[r2SCAN molecular dynamics] clean Cu(110) surface after addition of 5.6 Br/nm², recoil ejection of Br from the surface, kick along the outward normal to the Br atom, which has 2 Br-Cu bonds to the surface and is outermost, 0.72 nm² cell at 0 K, one trajectory after a recoil of 3.989 eV: perpendicular kinetic energy E_⊥ of Br at 17.16 fs = 3.31 eV, perpendicular kinetic energy E_⊥ of Br at 37.75 fs = 2.28 eV, perpendicular kinetic energy E_⊥ of Br at 62.96 fs = 1.48 eV, perpendicular kinetic energy E_⊥ of Br at 88.48 fs = 1.06 eV, perpendicular kinetic energy E_⊥ of Br at 123.79 fs = 0.78 eV